Simulation summary

clean Si(001)-2×1, gain peak (mostly the Si-H stretch of SiH2 bonded to two Si) in the infrared difference spectrum (after less before, reacting groups only, field normal to the surface, 20 cm-1 line width) of the step Si2H6(g) → Si2H5* + H* (at the two atoms of one dimer (bare Si and bare Si)), 2.4 nm² cell | r2SCAN+rVV10 (remark: not checked against measurements; this method's intensities are noisy on Si and Ge, and weak ones by twofold or more; the product may have lower forms) | increase in infrared intensity per cell (equivalent single line of the same height) 6.2 km/mol